Pb2ZrSnO6 (P4/mmm), at 16 GPa by LDA -> theoretical band gap 2.4 eV
ordered LiTa0.5Nb0.5Se3 (R3) by HSE06@PBE -> theoretical band gap 1.1 eV
BaPbSn2O6 (P4/mmm), uniaxial strain ∥ [001]: +1% by PBE -> theoretical band gap 0.8 eV
YLuTa2O8 (C2) by HSE06@PBE -> theoretical band gap 5.9 eV
SnGeO2 (P4/nmm), +1.5% biaxial strain in the (001) plane by HSE06@PBE -> theoretical band gap 1.7 eV
Cs2TeBr6 (Fm-3m), lattice parameters set to Cs2TeI6 values by GLLB-SC -> theoretical band gap 3.8 eV
Mg3CdF8 (Cmmm), +1.5% uniaxial strain along [100] by vdW-DF -> theoretical band gap 5.3 eV
Ta5MoN6 (P-6m2), (0001)-plane biaxial strain: +1.2% by WC -> theoretical band gap 0.0 eV
BaGaGeH (P3m1) by HSE06 -> theoretical band gap 0.8 eV
vacancy-ordered double perovskite Cs2PdI6 by PBEsol -> theoretical band gap 0.0 eV
ordered Mg0.25Zn0.75S0.25Se0.75 (Pm), (001)-plane biaxial strain: +2% by PBE0@PBE -> theoretical band gap 3.3 eV
ordered Cd0.25Mg0.75S0.625Se0.375 (P3m1), (0001)-plane biaxial strain: +1.5% by PBEsol -> theoretical band gap 1.4 eV